DFT results

aqueous [Zr(HPO4)(OH)3(H2O)2]⁻, distorted octahedral, singlet, ligand bound by 1 phosphoryl O, protonated at phosphoryl O; ligand, in any protonation state: phosphate by ωB97M-V/SMD//B3LYP-D4 with no outer waters → highest occupied MO energy -9.923 eV, LUMO eigenvalue (state may have diffuse character) 0.679 eV, gas-to-solution transfer energy (continuum solvent model) -332.2 kJ mol⁻¹, dipole moment μ about the centre of mass 6.00 D
non-crystalline Ga-Zn oxide of metal composition Ga:Zn = 2:1, O atom (bonded to 2 Ga and 1 Zn; 3.95 Å from the defect) at an O vacancy (charge +2; the missing O was bonded to 2 Ga and 1 Zn; nearest metals Zn at 2.6 Å, Ga at 2.9 Å, Ga at 3.0 Å, Ga at 3.1 Å and Ga at 3.2 Å) by HSE06 on r²SCAN geometries (remark: such values missed their lab check; a learned potential made the glass) → nuclear quadrupole coupling constant C_Q of ¹⁷O 5.19 MHz
alpha-alumina (space group R-3c, rhombohedral), gallium-oxygen pair (Ga_Al–O_i), charge -2, atom: Ga with 7 O at 1.89 to 2.33 Å, part of the defect by HSE06 ΔSCF on r²SCAN geometries (remark: such values missed their lab check, which had only other elements) → Ga 2p BE shift referenced to the gallium-on-aluminum defect with charge 0 -0.71 eV
non-crystalline In-Ga oxide of metal composition In:Ga = 3:1, O atom (bonded to 2 In and 2 Ga at 1.91 to 2.27 Å), no defects, quench #1 by LAK on r²SCAN geometries (remark: such values missed their lab check; a learned potential made the glass) → nuclear quadrupole coupling constant C_Q of ¹⁷O -2.00 MHz
otherwise H-passivated Si(001)-2×1 surface with rebonded SB steps, reaction H2Se(g) → SeH* + H* (dissociative adsorption) at two neighbouring rebonded atoms at a step's foot (bare Si and bare Si), surface cell area 4.73 nm² by HSE06-D3(BJ)//r²SCAN+rVV10 (remark: not checked against measurements) → adsorption energy prior to reaction, negative for binding -0.41 eV, ΔE_rxn from the separated reactants to the product -3.07 eV
product adduct in the gas-phase ligand-exchange reaction of HfF4 with TiCl4 to give HfClF3 and TiCl3F, singlet spin state by ωB97M-V//ωB97X-D3(BJ) (remark: not checked against measurements) → H − H(separated reactants) at 298 K -60.2 kJ mol⁻¹
monoclinic (P21/c) Hf0.5Zr0.5O2 with Gd on 6.25% of the cation sites and Ta on 6.25% of the cation sites, stress-free, one quasi-random Hf14Zr14Gd2Ta2O64 cell by r²SCAN+rVV10 (remark: not checked against measurements) → Hill bulk modulus, B_H 169 GPa, Hill shear modulus, G_H 94 GPa
substitutional Br atom in the topmost atomic layer of the stepped Ir(211) surface, Br moves off-site on relaxation by rev-vdW-DF2 → height of Br relative to the top atomic plane of the clean surface 1.60 Å, Δr(Br) relative to the lattice site 2.28 Å, distance between Br and the closest Ir atom 2.49 Å, net Bader charge of Br -0.20 e, maximum relaxation distance of any host atom 0.13 Å